rev-vdW-DF2 on r2SCAN+rVV10 geometries gives the reaction Si-O + NH3 → Si-NH2 + H-O of one molecule with one Si-O bond in amorphous La2Si2O7 (at one 1.64 Å bond picked for a low product, with the attacked Si bonded to 4 O, and the leaving O to 1 Si and 2 La at angles of 86° and 165° to the bond) (remark: barely checked against measurements; a learned potential made the glass; other bonds change too; probably about 0.2 eV too low, to judge by coupled cluster on molecules; the search is unsure in glasses with a metal; includes the molecule's move from another atom, where it may react more easily) an Ea (from the molecule's lowest state next to the bond) of 2.65 eV. HSE06-D3(BJ)//r2SCAN+rVV10 gives the reaction O-AlMeCl* + O3 → O-AlCl(OOOMe)* (oxidant's insertion; following O-H* + AlMe2Cl → O-AlMeCl* + CH4; the grafted Al is bonded to one O and two OH of the surface) on α-phase Al2O3(0001) surface after hydroxylation, with an areal density of bridging OH of 15.3 nm⁻² (1.37 nm² surface cell) (remark: not checked against measurements; a barrierless path may exist; a higher saddle may lie on the way; its electronic state is in doubt; one determinant describes ozone poorly; the saddle covers only a later part of the step) a barrier height with respect to the start of the path of 0.20 eV. HSE06-D3(BJ)//r2SCAN+rVV10 predicts that the reaction GeH3SiH3(g) + H* → GeH3* + SiH4(g) (exchange with a surface group; the molecule's Ge atom gives one of its own H atoms to the leaving group, and takes the surface's) at a surface Si atom on hydrogen-passivated silicon (110) surface (1.25 nm² supercell) (remark: not checked against measurements; the saddle covers only part of the step) has a ΔE‡ relative to the adsorbed reactants of 1.50 eV, a TS energy relative to isolated reactants of 1.17 eV, a reverse energy barrier from the product state before desorption of 1.71 eV and an overall kinetic barrier (largest E_later − E_earlier over all pairs of states, counting desorption) of 1.50 eV. HSE06-D3(BJ)//r2SCAN+rVV10 with a ωB97M-V cluster correction gives the reaction O-SiH3* + AcOH → O-SiH2(OAc)* + H2 (co-reactant's ligand exchange; following O-H* + SiH3(NiPr2) → O-SiH3* + HNiPr2; the grafted Si is bonded to one O of the surface) on α-cristobalite SiO2(101) slab with 4.9 single Si–OH groups per square nanometer of surface (1.63 nm² supercell) (remark: r2SCAN+rVV10 missed its lab check on barriers) a ΔE‡ relative to the adsorbed reactants of 1.29 eV, a TS energy relative to isolated reactants of 0.44 eV and a reverse energy barrier from the product state before desorption of 1.59 eV. RPBE//r2SCAN+rVV10 predicts that the etch step (*Ge)2(*GeH)Ge(OH) + HCl(g) → (*Ge)2GeCl(OH) + *GeH2 (HCl breaking the Ge-Ge dimer bond) on dimerized Ge(100)-(2×1) with one OH at the same end of every dimer in the row and one H at the opposite end (Ge with initial-state bonds to O at 1.80 Å and to Ge at 2.44, 2.45 and 2.51 Å, 2.51 Å bond cleaving, in a 1.28 nm² cell) (remark: r2SCAN+rVV10 missed its lab check on barriers; a higher saddle may lie on the way; a lower path may exist; a proton is already shared or passed in the adsorbed state) has a reaction barrier measured from the adsorbed initial state of 1.50 eV. r2SCAN+rVV10 predicts that the ligand transfer F* + SiBr4 → Br* + SiFBr3, which hands Br to a top In atom (originally bonded to 3 O and 3 F) on fluorinated In2O3(111) surface of the bixbyite phase at a F coverage of 3.4 nm⁻² (1.78 nm² surface cell) (remark: this method missed its lab check on barriers; a higher saddle may lie on the way; a lower path may exist; the barrier may be largely the molecule's release from another site; the reagent may bind far more strongly at the surface's O) has a reaction barrier with respect to the adsorbed reactant of 1.15 eV and an overall barrier height with desorption, max(Ej − Ei) for state j after state i of 1.15 eV. ωB97M-V//r2SCAN+rVV10 predicts that the reaction BH2* → BH* + H* (decomposition of an adsorbed fragment; the group's H moves to a surface C atom that is bonded to its site) at the two atoms of one dimer (C-BH2 and bare C) on diamond(001)-2×1, otherwise covered with H (1.01 nm² surface cell) (remark: r2SCAN+rVV10 missed its lab check on barriers; the surface rearranged as it relaxed) has an activation energy barrier (Ea) of 1.10 eV. r2SCAN+rVV10 predicts that the reaction CH3* + H* → CH4(g) (recombinative desorption) at two bonded surface atoms (Ga-CH3 and N-H) on otherwise clean GaN(10-10) having one magnesium atom in the nearest like top site not bonded to the site (1.32 nm² surface cell) (remark: this method missed its lab check on barriers) has an activation energy barrier (Ea) of 2.27 eV and an energy barrier of the reverse surface reaction, from adsorbed products of 1.04 eV. HSE06-D3(BJ)//r2SCAN+rVV10 predicts that the ligand transfer F* + CH3COCl → Cl* + CH3COF, which hands Cl to a top Zn atom (originally bonded to 4 F and 1 O) on fluorinated wurtzite ZnO(10-10), with 11.9 F per nm² (1.34 nm² cell) (remark: r2SCAN+rVV10 missed its lab check on barriers; a higher saddle may lie on the way; other bonds change too; the barrier may be largely the molecule's release from another site; the surface is metastable, as it has a lower form) has a reaction barrier with respect to the adsorbed reactant of 0.58 eV. rev-vdW-DF2 on r2SCAN+rVV10 geometries gives the reaction Mg-O + NH3 → Mg-NH2 + H-O of one molecule with one Mg-O bond in amorphous-phase MgSiO3 (one representative site: d(Mg–O) = 2.19 Å, attacked Mg neighbors 6 O, leaving O neighbors 1 Si + 3 Mg, ∠Mg–O–X = 90°, 90°, 99° from this bond) (remark: barely checked against measurements; a learned potential made the glass; other bonds change too; probably about 0.2 eV too low, to judge by coupled cluster on molecules; the search is unsure in glasses with a metal; includes the molecule's move from another atom, where it may react more easily; leaves out any barrier to the bond's final parting; a higher saddle may lie on the way) an Ea (from the molecule's lowest state next to the bond) of 2.75 eV. r2SCAN+rVV10 gives the etch step CHF3(g) → CHF2 (on 1 O) + F (on 1 W) (CHF3 breaking its C-F bond) on bare monoclinic WO3(001) (1.08 nm² cell) (remark: not checked against measurements; a lower path may exist) a reaction barrier with respect to the adsorbed reactant of 1.60 eV, a transition state energy with respect to the separated reactants of 1.05 eV, an Eb,rev of 1.57 eV and a maximum energy climb along the reaction path, from any state to a later one of 1.60 eV. RPBE//r2SCAN+rVV10 predicts that the etch step (*N)SiF3 + HF(g) + HF(g) → *NH + HF(g) + SiF4(g) (HF breaking the last Si-N back bond, with a second HF as the proton's relay; once the site has reacted with 2 HF) on amorphous Si3N4 with 4.3 F and 4.3 NH per nm² (at the Si that starts bonded to F at 1.57, F at 1.57, F at 1.58 and N at 1.68 Å, whose 1.68 Å bond breaks, 1.16 nm² cell) (remark: r2SCAN+rVV10 missed its lab check on barriers; a higher saddle may lie on the way; a proton is already shared or passed in the adsorbed state; its edge-sharing tetrahedra may be unusually reactive; one patch of a glass that a learned potential made; one site of one small amorphous model; the reference surface relaxed to a lower form; the surface is metastable, as it has a lower form) has a reaction barrier measured from the adsorbed initial state of 1.43 eV.